{"compound": "wurtzite AlN", "space_group": "P63mc", "system": "C on N's site next to Mg on Al's site, charge -1, spin 1/2, about C3v symmetry, nucleus: N with 3 Al at 1.84 to 1.86 Å and 1 Mg at 2.01 Å, 3.34 Å from the atom with the most spin, mean of 3 alike", "method": "DD-PBE0 on HSE06 geometries", "¹⁴N isotropic hyperfine coupling constant [MHz]": 3.09, "¹⁴N dipolar HFCC A_dip (A∥ = A_iso + 2A_dip) [MHz]": 1.31, "C_Q(¹⁴N) [MHz]": -0.55, "atomic spin population (Voronoi partitioning) [electrons]": 0.023}
{"compound": "wurtzite GaN", "space_group": "P63mc", "system": "Mn on Ga's site next to interstitial N, charge +1, spin 2, about Cs symmetry, nucleus: N with 1 N at 1.27 Å, 1 Mn at 1.83 Å and 1 Ga at 1.89 Å, part of the defect, 1.83 Å from the atom with the most spin", "method": "r2SCAN on HSE06 geometries", "remark": "a state with opposed spins is lower; not HSE06's ground state; in a test radical the isotropic part was over 25% off the all-electron value", "¹⁴N isotropic hyperfine coupling constant [MHz]": 6.79, "¹⁴N dipolar HFCC A_dip (A∥ = A_iso + 2A_dip) [MHz]": 5.56}
{"compound": "hexagonal boron nitride", "system": "v_B, at the measured lattice, charge 0, spin 1/2, about C2v symmetry, nucleus: N with 3 B at 1.45 to 1.46 Å, 4.42 Å from the atom with the most spin, mean of 2 alike", "method": "PBEsol on HSE06 geometries", "remark": "may be spin-contaminated", "¹⁴N isotropic hyperfine coupling constant [MHz]": -7.08, "¹⁴N dipolar HFCC A_dip (A∥ = A_iso + 2A_dip) [MHz]": -2.20, "C_Q(¹⁴N) [MHz]": 0.59, "atomic spin population (Voronoi partitioning) [electrons]": -0.035}
{"compound": "beta-silicon nitride", "space_group": "P6₃/m", "system": "(Hf_Si–v_N) defect complex, charge -2, spin 1/2, on the N site with 3 Si at a mean 1.74 Å, about Cs symmetry, nucleus: N with 3 Si at 1.71 to 1.82 Å, 3.84 Å from the atom with the most spin, mean of 2 alike", "method": "HSE06", "¹⁴N isotropic hyperfine coupling constant [MHz]": 9.71, "¹⁴N dipolar HFCC A_dip (A∥ = A_iso + 2A_dip) [MHz]": 0.78, "C_Q(¹⁴N) [MHz]": -2.33, "quadrupole asymmetry parameter": 0.16, "atomic spin population (Voronoi partitioning) [electrons]": 0.023, "s-projected spin magnetization within the atom's PAW sphere [electrons]": 0.003}
{"compound": "sinoite (disilicon dinitride oxide)", "system": "(F_O–F_O) defect complex, charge -1, spin 1/2, about Cs symmetry, nucleus: N with 3 Si at 1.71 to 1.80 Å, 1.8 Å from the atom with the most spin, mean of 2 alike", "method": "HSE06", "remark": "this charge is never the stable one", "¹⁴N isotropic hyperfine coupling constant [MHz]": 19.6, "¹⁴N dipolar HFCC A_dip (A∥ = A_iso + 2A_dip) [MHz]": 2.14, "C_Q(¹⁴N) [MHz]": -2.25, "quadrupole asymmetry parameter": 0.13, "atomic spin population (Voronoi partitioning) [electrons]": 0.052, "s-projected spin magnetization within the atom's PAW sphere [electrons]": 0.006}
{"compound": "monoclinic HfO2", "space_group": "P21/c", "system": "Ta on Hf's site next to interstitial N, charge +1, spin 1/2, about C1 symmetry, nucleus: N with 1 O at 1.34 Å, 1 Ta at 2.10 Å and 2 Hf at 2.20 to 2.44 Å, part of the defect and with the most spin", "method": "HSE06", "remark": "this charge is never the stable one", "¹⁴N isotropic hyperfine coupling constant [MHz]": 17.4, "¹⁴N dipolar HFCC A_dip (A∥ = A_iso + 2A_dip) [MHz]": 29.2, "C_Q(¹⁴N) [MHz]": -4.78, "quadrupole asymmetry parameter": 0.87, "atomic spin population (Voronoi partitioning) [electrons]": 0.543, "s-projected spin magnetization within the atom's PAW sphere [electrons]": 0.013}